Crystal, Symmetry, Method, Result, measured
KHSO4, P1, r2SCAN+rVV10, density 2.48 g/cm³; cohesive energy 4.23 eV/atom, KHSO4 (Pbca): density 2.35 g/cm³ (293 K)
Na2VSiO5, P4/nmm, r2SCAN+U, density 3.25 g/cm³; energy above competing phases -5 meV/atom, -